Electron carriers in Sr₂AlSiP (#11) was studied in HSE06 with spin–orbit coupling, where its Seebeck coefficient at 900 K and a carrier concentration of 1e+18 cm⁻³ equals -111 uV/K, its Seebeck coefficient at 900 K and a carrier concentration of 1e+19 cm⁻³ equals -450 uV/K, its Seebeck coefficient at 900 K and a carrier concentration of 1e+20 cm⁻³ equals -283 uV/K and its Seebeck coefficient at 900 K and a carrier concentration of 1e+21 cm⁻³ equals -104 uV/K.
Within HSE06 with spin–orbit coupling, holes in the valence band of bismuth magnesium platinum oxide (Bi₂MgPtO₆) (#14) is found to have a Seebeck coefficient at 900 K and a carrier concentration of 1e+18 cm⁻³ of 785 uV/K, a Seebeck coefficient at 900 K and a carrier concentration of 1e+19 cm⁻³ of 587 uV/K, a Seebeck coefficient at 900 K and a carrier concentration of 1e+20 cm⁻³ of 390 uV/K and a Seebeck coefficient at 900 K and a carrier concentration of 1e+21 cm⁻³ of 202 uV/K.
Holes in the valence band of Ag₂CdSiTeSe₃ (#8) was studied in r²SCAN with spin–orbit coupling (remark: The undoped crystal's own electrons and holes change the coefficient by 10 μV/K or more up to 10¹⁸ per cm³ at 600 K and up to 10¹⁹ at 900 K, and the second set's often at heavier doping and lower temperature too. Those values, of which some even have their sign reversed, hang on the gap, and on giving electrons and holes the same relaxation time. r2SCAN usually makes a gap too narrow. HSE06 gives these bands a gap of 1.20 eV), where its Seebeck coefficient at 900 K and a carrier concentration of 1e+18 cm⁻³ equals -3 uV/K, its Seebeck coefficient at 900 K and a carrier concentration of 1e+19 cm⁻³ equals 490 uV/K, its Seebeck coefficient at 900 K and a carrier concentration of 1e+20 cm⁻³ equals 321 uV/K and its Seebeck coefficient at 900 K and a carrier concentration of 1e+21 cm⁻³ equals 129 uV/K.
Holes in the valence band of CaMgGeO₄ olivine was studied in HSE06 with spin–orbit coupling, where its Seebeck coefficient at 900 K and a carrier concentration of 1e+18 cm⁻³ equals 843 uV/K, its Seebeck coefficient at 900 K and a carrier concentration of 1e+19 cm⁻³ equals 645 uV/K, its Seebeck coefficient at 900 K and a carrier concentration of 1e+20 cm⁻³ equals 447 uV/K and its Seebeck coefficient at 900 K and a carrier concentration of 1e+21 cm⁻³ equals 250 uV/K.
Holes in the valence band of Li₂PtO₃ (lithium platinate) (#12) was studied in r²SCAN with spin–orbit coupling (remark: The holes are so heavy that they may hop rather than move in bands, which the calculation assumes), where its Seebeck coefficient at 900 K and a carrier concentration of 1e+18 cm⁻³ equals 861 uV/K, its Seebeck coefficient at 900 K and a carrier concentration of 1e+19 cm⁻³ equals 662 uV/K, its Seebeck coefficient at 900 K and a carrier concentration of 1e+20 cm⁻³ equals 464 uV/K and its Seebeck coefficient at 900 K and a carrier concentration of 1e+21 cm⁻³ equals 264 uV/K.
Within r²SCAN with spin–orbit coupling, holes in the valence band of Bi₂GeTe₄ (#166) (remark: The undoped crystal's own electrons and holes change the coefficient by 10 μV/K or more up to 10¹⁹ per cm³ at 300 K, up to 10²⁰ at 600 K and up to 10²⁰ at 900 K, and the second set's often at heavier doping and lower temperature too. Those values hang on the gap, and on giving electrons and holes the same relaxation time. r2SCAN usually makes a gap too narrow. HSE06 gives these bands a gap of 0.07 eV) is found to have a Seebeck coefficient at 900 K and a carrier concentration of 1e+18 cm⁻³ of 66 uV/K, a Seebeck coefficient at 900 K and a carrier concentration of 1e+19 cm⁻³ of 88 uV/K, a Seebeck coefficient at 900 K and a carrier concentration of 1e+20 cm⁻³ of 199 uV/K and a Seebeck coefficient at 900 K and a carrier concentration of 1e+21 cm⁻³ of 123 uV/K.
Within r²SCAN with spin–orbit coupling, holes in the valence band of K₃(B₁₂H₁₂)Br (#166) is found to have a Seebeck coefficient at 900 K and a carrier concentration of 1e+18 cm⁻³ of 797 uV/K, a Seebeck coefficient at 900 K and a carrier concentration of 1e+19 cm⁻³ of 599 uV/K, a Seebeck coefficient at 900 K and a carrier concentration of 1e+20 cm⁻³ of 400 uV/K and a Seebeck coefficient at 900 K and a carrier concentration of 1e+21 cm⁻³ of 200 uV/K.
Electrons in MgScRhO4 (Imma) was studied in r²SCAN with spin–orbit coupling, where its Seebeck coefficient at 900 K and a carrier concentration of 1e+18 cm⁻³ equals -692 uV/K, its Seebeck coefficient at 900 K and a carrier concentration of 1e+19 cm⁻³ equals -496 uV/K, its Seebeck coefficient at 900 K and a carrier concentration of 1e+20 cm⁻³ equals -309 uV/K and its Seebeck coefficient at 900 K and a carrier concentration of 1e+21 cm⁻³ equals -153 uV/K.
Within r²SCAN with spin–orbit coupling, electron carriers in Sm₄O₄Se₃ (#38) is found to have a Seebeck coefficient at 900 K and a carrier concentration of 1e+18 cm⁻³ of -645 uV/K, a Seebeck coefficient at 900 K and a carrier concentration of 1e+19 cm⁻³ of -447 uV/K, a Seebeck coefficient at 900 K and a carrier concentration of 1e+20 cm⁻³ of -255 uV/K and a Seebeck coefficient at 900 K and a carrier concentration of 1e+21 cm⁻³ of -88 uV/K.
Holes in the valence band of Ba₅Ta₂O₉(O₂) (#15) was studied in r²SCAN with spin–orbit coupling, where its Seebeck coefficient at 900 K and a carrier concentration of 1e+18 cm⁻³ equals 727 uV/K, its Seebeck coefficient at 900 K and a carrier concentration of 1e+19 cm⁻³ equals 529 uV/K, its Seebeck coefficient at 900 K and a carrier concentration of 1e+20 cm⁻³ equals 330 uV/K and its Seebeck coefficient at 900 K and a carrier concentration of 1e+21 cm⁻³ equals 123 uV/K.
Within r²SCAN with spin–orbit coupling, holes in the valence band of InAsF₆ (#148) (remark: The holes are so heavy that they may hop rather than move in bands, which the calculation assumes) is found to have a Seebeck coefficient at 900 K and a carrier concentration of 1e+18 cm⁻³ of 860 uV/K, a Seebeck coefficient at 900 K and a carrier concentration of 1e+19 cm⁻³ of 662 uV/K, a Seebeck coefficient at 900 K and a carrier concentration of 1e+20 cm⁻³ of 463 uV/K and a Seebeck coefficient at 900 K and a carrier concentration of 1e+21 cm⁻³ of 263 uV/K.
Holes in the valence band of Sr₃Al₂O₆ (tristrontium aluminate) (#139) was studied in HSE06 with spin–orbit coupling, where its Seebeck coefficient at 900 K and a carrier concentration of 1e+18 cm⁻³ equals 692 uV/K, its Seebeck coefficient at 900 K and a carrier concentration of 1e+19 cm⁻³ equals 494 uV/K, its Seebeck coefficient at 900 K and a carrier concentration of 1e+20 cm⁻³ equals 298 uV/K and its Seebeck coefficient at 900 K and a carrier concentration of 1e+21 cm⁻³ equals 125 uV/K.
Within HSE06 with spin–orbit coupling, holes in the valence band of lead titanium oxide (Pb₉TiO₁₁) (#75) is found to have a Seebeck coefficient at 900 K and a carrier concentration of 1e+18 cm⁻³ of 720 uV/K, a Seebeck coefficient at 900 K and a carrier concentration of 1e+19 cm⁻³ of 522 uV/K, a Seebeck coefficient at 900 K and a carrier concentration of 1e+20 cm⁻³ of 324 uV/K and a Seebeck coefficient at 900 K and a carrier concentration of 1e+21 cm⁻³ of 130 uV/K.
Within r²SCAN with spin–orbit coupling, holes in the valence band of potassium zinc phosphide (K₄ZnP₂) (#166) (remark: The undoped crystal's own electrons and holes change the coefficient by 10 μV/K or more up to 10¹⁸ per cm³ at 900 K, and the second set's often at heavier doping and lower temperature too. Those values hang on the gap, and on giving electrons and holes the same relaxation time. r2SCAN usually makes a gap too narrow. HSE06 gives these bands a gap of 1.69 eV) is found to have a Seebeck coefficient at 900 K and a carrier concentration of 1e+18 cm⁻³ of 762 uV/K, a Seebeck coefficient at 900 K and a carrier concentration of 1e+19 cm⁻³ of 622 uV/K, a Seebeck coefficient at 900 K and a carrier concentration of 1e+20 cm⁻³ of 424 uV/K and a Seebeck coefficient at 900 K and a carrier concentration of 1e+21 cm⁻³ of 223 uV/K.
Within r²SCAN with spin–orbit coupling, holes in the valence band of pyrochlore LHO is found to have a Seebeck coefficient at 900 K and a carrier concentration of 1e+18 cm⁻³ of 785 uV/K, a Seebeck coefficient at 900 K and a carrier concentration of 1e+19 cm⁻³ of 587 uV/K, a Seebeck coefficient at 900 K and a carrier concentration of 1e+20 cm⁻³ of 390 uV/K and a Seebeck coefficient at 900 K and a carrier concentration of 1e+21 cm⁻³ of 202 uV/K.
Holes in the valence band of tin vanadium oxide (SnV₄O₁₂) (#5) was studied in HSE06 with spin–orbit coupling (remark: The holes are so heavy that they may hop rather than move in bands, which the calculation assumes), where its Seebeck coefficient at 900 K and a carrier concentration of 1e+18 cm⁻³ equals 850 uV/K, its Seebeck coefficient at 900 K and a carrier concentration of 1e+19 cm⁻³ equals 651 uV/K, its Seebeck coefficient at 900 K and a carrier concentration of 1e+20 cm⁻³ equals 453 uV/K and its Seebeck coefficient at 900 K and a carrier concentration of 1e+21 cm⁻³ equals 258 uV/K.